Calculated properties

Task: estimate the B2GP-PLYP-D3(BJ)//ωB97X-D3(BJ) result for OAc⁻ formation from Fe(OAc)$_{3}$ by gas-phase DEA with loss of neutral Fe(OAc)$_{2}$ (remark: not checked against measurements).
Answer: thermochemical threshold E$_{th}$(0 K) -0.40 eV

Q: What does DFT (r2SCAN) give for cleavage through a sheet of interstitial H in the (-111) plane of HfO2 [P21/c] (baddeleyite structure, axes a < b < c, β = 100°, 4.57 H per nm² or 2 per primitive cell of the plane, neutral cell, cut between atomic planes 0.67 Å apart, with O outermost on both sides)?
A: The energy per unit area to pull the two half-crystals rigidly apart by 0.25 Å is 0.362 J m⁻², the energy per unit area to pull the two half-crystals rigidly apart by 0.39 Å is 0.708 J m⁻², the energy per unit area to pull the two half-crystals rigidly apart by 0.45 Å is 0.861 J m⁻², the energy per unit area to pull the two half-crystals rigidly apart by 0.65 Å is 1.342 J m⁻², the energy per unit area to pull the two half-crystals rigidly apart by 0.9 Å is 1.837 J m⁻² and the energy per unit area to pull the two half-crystals rigidly apart by 1.4 Å is 2.470 J m⁻².